DFT results

Compound  Symmetry  Functional  Remark  Formation energy [eV per atom]
TiPtSi  P-62m  LDA  doubtful: it includes the strain energy of another functional's geometry  -1.0
ordered Sn₀.₂Si₀.₈C  I4̄  PET-OMAD-S+D3(BJ) (machine-learned potential)  -  -0.1